First-principles data

transition-state theory on r2SCAN+rVV10 run on isolated Mo adatom on Cu(100) covered with 0.25 ML of N (remark: not checked against measurements; the search for paths was incomplete; the adatom is metastable, as it's lower once it enters or rearranges the surface; the added element's arrangement is assumed; the prefactor is assumed, and may be tenfold off) finished: rate per path of hopping in the easiest direction (25 °C) = 4.3e-09 s⁻¹, rate per path of hopping in the easiest direction (100 °C) = 9.6e-05 s⁻¹, rate per path of hopping in the easiest direction (250 °C) = 9.5 s⁻¹, rate per path of hopping in the easiest direction (400 °C) = 5900 s⁻¹